Calculated properties

1. B$_3$NP$_2$ (Imm2, No. 44): PBEsol wavenumber of the lowest-lying optical phonon at the Brillouin zone centre (negative if imaginary) 286.5 cm-1